DFT results

gaseous Nb(NH2)2, name: diamidoniobium | ωB97M-V//ωB97X-D3(BJ) | Nb 5s weight in the hole orbital created by vertical ionization 50 % | Nb 4d weight in the hole orbital created by vertical ionization 42 % | portion of the vertically ionised orbital falling outside the shells occupied in the free atoms 4 % | root-mean-square (RMS) radius of the orbital from which the electron is removed in vertical ionization 1.7 Å